{"compound": "NaCoF3", "space_group": "Cmcm", "method": "r2SCAN+U shifted to the HSE06 gap", "refractive index at 589 nm (along a)": 1.49, "refractive index at 589 nm (along b)": 1.48, "refractive index at 589 nm (along c)": 1.49, "observed": "NaCoF3 (Pnma): refractive index = 1.455 (at 589 nm)"}